First-principles data

| formula | symmetry | method | colour CIELAB (L*) | colour CIELAB (a*) | colour CIELAB (b*) | colour CIELAB (C*) |
|---|---|---|---|---|---|---|
| C₂₀H₂₀AsF₆O₄S₁₂ | P1̄ | r2SCAN+rVV10 | 40 | -1 | -6 | 6 |
| La₈Ir₃Au₃N | R3̄m | DFT-r2SCAN | 66 | 12 | 0.00 | 12 |
| Zn₂SiAs₃ | Imm2 | DFT-r2SCAN | 63 | 11 | -1 | 11 |
| RuRhIn2 | Fm-3m | DFT-r2SCAN | 76 | 5 | 7 | 9 |
| Ir₅Zn₂SiB₂ | P4/mbm | DFT-r2SCAN | 74 | -1 | 4 | 4 |
| MoRhPd₂ | R3m | DFT-r2SCAN | 87 | 0.00 | 0.00 | 0.00 |
| Pd₄Cu₅Au | P4/mmm | DFT-r2SCAN | 82 | 1 | 5 | 5 |
| La₆CoIr₂Au | R3 | DFT-r2SCAN | 76 | 0.00 | 3 | 3 |
| Mg₃TiPt₄ | Pmma | DFT-r2SCAN | 82 | -2 | 0.00 | 2 |
| La₂AuZn₄Ge₃ | P4̄m2 | DFT-r2SCAN | 79 | 0.00 | 1 | 1 |
| Ca₃YGa₄ | P4/mmm | DFT-r2SCAN | 82 | -3 | 1 | 3 |
| Zn₆Ga₈Sn | R3̄ | DFT-r2SCAN | 94 | 0.00 | -1 | 1 |
| Eu3S4 | I-43d | DFT-r2SCAN | 44 | 0.00 | -14 | 14 |
| CaGaAl | Pnma | DFT-r2SCAN | 81 | -2 | -4 | 4 |
| CaIn6Bi | Cmmm | DFT-r2SCAN | 93 | -1 | 2 | 2 |
| NaCuTiSeS₂ | Cmcm | DFT-r2SCAN | 68 | -1 | 23 | 23 |